{"compound": "TiCl4", "space_group": "P21/c", "method": "r2SCAN+rVV10", "hole effective mass along a direction 11° from [101] [m_0]": 5.3, "hole eff. mass (b direction) [m_0]": 8.6, "hole effective mass along a direction 10° from [10−1] [m_0]": 14}
{"compound": "Ru5CoMn6", "space_group": "Immm", "method": "r2SCAN + SOC", "m_L(Co) with spins along the a direction [μB]": 0.042, "orbital magnetic moment of cobalt with spins along the b axis [μB]": 0.044}
{"compound": "CrBeY3S7", "space_group": "P63", "method": "DFT (r2SCAN)", "spacing between the uppermost valence band and the next one of like spin [eV]": 0.01}
{"compound": "YAgTlCl5", "space_group": "C2/c", "method": "r2SCAN+rVV10", "mean net atomic charge of Tl from Bader analysis [e]": 0.77, "mean net atomic charge of Ag from Bader analysis [e]": 0.60, "mean net atomic charge of Y from Bader analysis [e]": 2.18, "mean net atomic charge of Cl from Bader analysis [e]": -0.71}